First-principles data

r²SCAN gives Ag5SeF4 (I4/m) an elastic stiffness constant C16 of 8.8 GPa.

r2SCAN+rVV10 gives K₂NaGaAs₂ (Ibam, #72) an elastic stiffness constant C11 of 42.3 GPa, an elastic stiffness constant C12 of 17.4 GPa, an elastic stiffness constant C13 of 10.5 GPa, an elastic stiffness constant C22 of 44.0 GPa, an elastic stiffness constant C23 of 16.9 GPa and an elastic stiffness constant C33 of 58.1 GPa.

r²SCAN gives ZrTi₂Ni₃PdAs₄ (Pm, #6) an elastic stiffness constant C44 of 76.1 GPa, an elastic stiffness constant C55 of 64.4 GPa, an elastic stiffness constant C66 of 75.6 GPa, an elastic stiffness constant C15 of 5.4 GPa, an elastic stiffness constant C25 of 2.6 GPa and an elastic stiffness constant C35 of 4.6 GPa.

r2SCAN+rVV10 gives Cs₃NpO₂Cl₄ (C2/c, #15) an elastic stiffness constant C46 of 2.3 GPa.

r2SCAN+rVV10 predicts that Na₄BaSi₂Se₆ (C2, #5) has an elastic stiffness constant C44 of 17.8 GPa, an elastic stiffness constant C55 of 21.2 GPa, an elastic stiffness constant C66 of 16.0 GPa, an elastic stiffness constant C15 of -4.4 GPa, an elastic stiffness constant C25 of 5.3 GPa and an elastic stiffness constant C35 of -0.1 GPa.

r²SCAN predicts that PdV2S4 (P-1) has an elastic stiffness constant C11 of 111 GPa, an elastic stiffness constant C12 of 42.8 GPa, an elastic stiffness constant C13 of 56.6 GPa, an elastic stiffness constant C22 of 142 GPa, an elastic stiffness constant C23 of 56.6 GPa and an elastic stiffness constant C33 of 136 GPa.

r²SCAN predicts that Ca₂Bi₂O₂Se₃ (C2/m, #12) (remark: elastically unstable) has an elastic stiffness constant C44 of 12.5 GPa, an elastic stiffness constant C55 of 28.3 GPa, an elastic stiffness constant C66 of -6.5 GPa, an elastic stiffness constant C15 of -1.6 GPa, an elastic stiffness constant C25 of 7.2 GPa and an elastic stiffness constant C35 of 8.4 GPa.

r²SCAN predicts that CaMgSi (calcium magnesium silicide) (P2₁/m, #11) has an elastic stiffness constant C11 of 113 GPa, an elastic stiffness constant C12 of 24.5 GPa, an elastic stiffness constant C13 of 21.4 GPa, an elastic stiffness constant C22 of 116 GPa, an elastic stiffness constant C23 of 27.3 GPa and an elastic stiffness constant C33 of 104 GPa.